First-principles data

| Crystal | Symmetry | Theory | Remark | Energy of mixing from ScAlN2 and ScGaN2 in the C2/m structure [meV/atom] |
|---|---|---|---|---|
| GaAlSc2N4 | Cm | DFT (r2SCAN) | doubtful: it includes the strain energy of another functional's geometry | 3.206 |